r²SCAN+rVV10 run on Ge-doped polar orthorhombic ZrO2 (Pca2₁) with Ge on 6.25% of cation sites, (111) film, 0% biaxial strain, one Zr30Ge2O64 SQS finished: cell volume normalized per cation site = 33.78 Å3, ⟨δ_polar⟩ of the anions from fluorite sites = 0.236 Å, mean in-plane stress (tensile positive) = -0.6 GPa
r²SCAN+rVV10 run on polar orthorhombic (Pca21) HfO2 with Sr on 6.25% of the cation sites and compensating vacancies on 3.12% of the O sites, with the dopants filling adjacent cation planes in turn, normal to the polar phase's b axis, stress-free, Hf30Sr2O62 cell, uniform polarization reversal with the polar and spacer layers swapping roles finished: saddle-point volume per cation site = 33.79 Å3, theoretical band gap Eg (at the transition state) = 3.9 eV